Compound  Symmetry  System  Method  Remark  Result
hexagonal Be (beryllium)  P6₃/mmc  1/3[1̄1̄23](112̄2) slip  RPBE on r²SCAN geometries  not checked against measurements  γ_us (normal relaxation only) 1866 mJ/m²
hexagonal Os (osmium)  P6₃/mmc  1/3[1̄21̄0](101̄0) slip, ε_⊥ = +3% (tension positive), energies as enthalpies at the resulting constant normal stress  PBEsol on r²SCAN geometries  not checked against measurements; the true top may lie between two points  unstable SFE with both in-plane and out-of-plane relaxation 1111 mJ/m²